DFT results

[r2SCAN] Li2CdThTe4 (P2/m): mean distance from the Cd site to its 6 nearest neighbours = 3.085 Å
[PET-MAD-S 1.6 (machine-learned potential)] GeSn6C (P3m1), +2.4% biaxial strain in the (0001) plane, other dimensions held: lowest optical phonon at the zone centre (negative if imaginary) = 28.52 cm⁻¹
[GFN1-xTB (tight binding)] rhombohedral ordered GaP0.8Sb0.2 (#160): bulk modulus = 66 GPa
[LDA] tetragonal CoIrW2 (#139): density of states within about 0.2 eV of the Fermi level = 0.489 states/eV per atom, mean Fermi velocity = 6.508 10⁵ m/s
[PBEsol] rhombohedral BaSiF6 (#148): formation energy = -3.55 eV/atom; vs measured: BaSiF6 (R-3m): formation enthalpy = -2894 kJ/mol (298 K)
[PBEsol] tetragonal ordered Sr0.5Ca0.5La2InN (#139), +2.4% uniaxial strain along [110] (remark: doubtful: the average over energy may be far from the value at the Fermi level itself, and can even change the other way): density of states within about 0.2 eV of the Fermi level = 0.544 states/eV per atom
[MN15] HfNH (F-43m): volume = 9.8 Å³/atom
[LDA] 2H-SnS2 (P-3m1), +3% shear strain between [11-20] and [1-100]: calculated smallest direct gap = 1.695 eV; vs measured: unstrained SnS2 (CdI2 type, P-3m1): smallest direct gap = 2.88 eV (single crystal, forbidden direct transitions, optical absorption)